{"compound": "ordered WS0.25Se1.75", "space_group": "P3m1, No. 156", "system": "under biaxial strain of +1.2% in the (0001) plane", "method": "PBE+D3(BJ)", "strain normal to the (0001) plane [%]": -0.448}
{"compound": "AuB3P3", "space_group": "Pm, No. 6", "method": "DFT-PBE", "density [g/cm³]": 4.611, "mean distance to the nearest neighbour [Å]": 1.854, "lattice constant a [Å]": 5.653, "lattice constant b [Å]": 4.159, "lattice constant c [Å]": 5.687, "β of the conventional cell [°]": 119.8}
{"compound": "GeSi2N4", "space_group": "Pm", "system": "+1.2% biaxial strain in the (100) plane", "method": "GFN1-xTB (tight binding)", "electron effective mass [electron masses]": 0.89}
{"compound": "Sb2V2P3Cl3", "space_group": "Pmm2, No. 25", "system": "at 1.5 GPa", "method": "MACE-MPA-0 (machine-learned potential)", "volume [Å³ per atom]": 22.0}
{"compound": "CuCdO2", "space_group": "P3m1, No. 156", "method": "rSCAN", "calculated band gap [eV]": 0.00}
{"compound": "Al4TeSeS2", "space_group": "P3m1, No. 156", "system": "with the lattice vectors of Ga4TeSeS2", "method": "rVV10", "calculated smallest direct gap [eV]": 1.110}
{"compound": "In3PdNi2", "space_group": "Cmmm, No. 65", "system": "+3% (001) biaxial strain, out-of-plane dimension fixed", "method": "BLYP", "density of states within about 0.2 eV of the Fermi level [states/eV per atom]": 0.564}
{"compound": "manganese monoxide (MnO)", "space_group": "I-4m2, No. 119", "method": "r²SCAN+rVV10", "magnetic moment [μB per atom]": 0.00}
{"compound": "Ga3In2AsN4", "space_group": "P1, No. 1", "system": "uniaxial [001] strain of +1.6%", "method": "HSE06@PBE", "calculated smallest direct gap [eV]": 1.106}
{"compound": "ReMgN2", "space_group": "P6_3/mmc, No. 194", "method": "DFT-r2SCAN", "density of states within about 0.2 eV of the Fermi level [states/eV per atom]": 0.725}
{"compound": "Mo7RuN8", "space_group": "P-3m1", "method": "DFT-PBE", "density of states within about 0.4 eV of the Fermi level [states/eV per atom]": 0.485}
{"compound": "ordered ZnS0.5Se0.5", "space_group": "P-4m2, No. 115", "method": "DFT-PBEsol", "remark": "without LO-TO splitting", "highest zone-center phonon [cm⁻¹]": 285}